First-principles data

Within r2SCAN meta-GGA, Ca$_2$Ni$_2$Ga [C2/c, no. 15] is found to have an absorptive part of the interband relative permittivity at 0.5 eV of 71, an absorptive part of the interband relative permittivity at 0.75 eV of 47, an absorptive part of the interband relative permittivity at 1 eV of 42, an absorptive part of the interband relative permittivity at 1.25 eV of 29, an absorptive part of the interband relative permittivity at 1.5 eV of 23 and an absorptive part of the interband relative permittivity at 2 eV of 16.